Simulation summary

Q: What does HSE06 give for SrHg2Sn2 (space group I4/mmm, #139)?
A: The computed band gap is 0.0 eV.

Q: What does PBEsol give for Li4CaSb2 (space group R-3m, #166)?
A: The lowest optical phonon at the zone centre (negative if imaginary) is 68.43 cm⁻¹.

Task: estimate the HSE06+D3(BJ) result for SiTeS4 (space group P2/m, #10).
Answer: formation energy -0.3 eV per atom

Task: estimate the MACE-MPA-0 (machine-learned potential) result for La3YO (space group Pm-3m) (at 1.5 GPa) (remark: without LO-TO splitting).
Answer: highest zone-center phonon 273 cm⁻¹

Task: estimate the r2SCAN result for TiMnCoGe (space group F-43m, #216).
Answer: computed smallest direct gap 0.461 eV

Task: estimate the BLYP result for LaGeNO2 (space group Imma, #74) (remark: doubtful: it includes the strain energy of another functional's geometry).
Answer: formation energy -1.7 eV per atom

Q: What does BEEF-vdW give for LaSc2InN (space group P4/mmm)?
A: The formation energy is -0.9 eV per atom.

Task: estimate the r2SCAN result for Al6MoWCo4 (space group I4/mmm).
Answer: lowest optical phonon at the zone centre (negative if imaginary) 115.1 cm⁻¹

Task: estimate the r²SCAN+D3(BJ) result for Sn4S5Se3 (space group P3m1) (remark: doubtful).
Answer: hole mass (harmonic mean over directions) 0.653 m_e

Task: estimate the MACE-MPA-0 (machine-learned potential) result for Sr2Co3Ge (space group R-3m, #166).
Answer: bulk modulus 73 GPa

Q: What does PBEsol give for SrGe2Se3 (space group P-3m1, #164)?
A: The electron effective mass is 0.18 electron masses.

Q: What does r2SCAN give for InGa2BSb3P (space group Cm, #8) (+2% biaxial strain in the (010) plane, other dimensions held) (remark: doubtful: the k-mesh, or the interpolation on it, may be too coarse; without LO-TO splitting)?
A: The highest zone-center phonon is 536 cm⁻¹.

Task: estimate the r2SCAN result for LaBiO3 (space group R-3, #148).
Answer: computed band gap 3.3 eV

Q: What does r2SCAN give for ZrPtSi2 (space group R-3m, #166)?
A: The density is 8.658 g/cm³, the mean distance to the nearest neighbour is 2.529 Å, the lattice constant a is 3.975 Å, the lattice constant c is 14.40 Å and the mean distance from the Pt site to its 6 nearest neighbours is 2.451 Å.

Task: estimate the PBEsol result for Mn4Zn3GaGe4 (space group Amm2, #38).
Answer: formation energy -0.1 eV per atom

Q: What does WC give for Ca2SnSe3 (space group P-3m1, #164)?
A: The hole mass (harmonic mean over directions) is 0.339 m_e.